Computed values

| crystal | space group | theory | modulus of elasticity in shear [GPa] | E [GPa] |
|---|---|---|---|---|
| orthorhombic CsLi<sub>2</sub>Sb | Pmmn, no. 59 | r2SCAN+rVV10 | 11 | 27 |